Compound, Space group, System, Theory, Remark, Result, lab value
TiAl3-type Pd3In, "I4/mmm, tetragonal", "(001) biaxial strain, ε∥ = -3%, ε⊥ = 0", r2SCAN, -, average distance from each atom to its closest neighbor 2.750 Å; shortest Pd nearest-neighbour distance 2.750 Å; d_max from Pd to its first coordination shell 2.830 Å, -
cubic Re3Ir, "Pm-3m, cubic", -, MN12-L, -, calculated E_gap 0.00 eV, -
BaHfP2O8, P-3m1, -, HSE06, doubtful, hole conductivity effective mass (directional harmonic mean) 2.628 m_e, -
trigonal SrCa3Cu4, "P3m1, trigonal", -, BEEF-vdW, doubtful: it includes the strain energy of another functional's geometry, heat of formation -0.12 eV atom⁻¹, -
trigonal mercury selenide, "P3_221, trigonal", uniaxial [1-100] strain of +0.8%, DD-r2SCANH, -, calculated lowest direct bandgap 2.176 eV, unstrained HgSe (F-43m): band gap 0.0 eV (zero-gap material)
hexagonal MgZrPd2, "P6_3/mmc, hexagonal", -, PBEsol, -, average volume per atom 17.5 Å^3/atom, -
monoclinic Ta2Pd4Ag3, "C2/m, monoclinic", -, LDA, doubtful: it includes the strain energy of another functional's geometry, heat of formation -0.19 eV atom⁻¹, -
rhombohedral NbMo6, "R-3m, rhombohedral", -, PBEsol, -, calculated E_gap 0.00 eV, -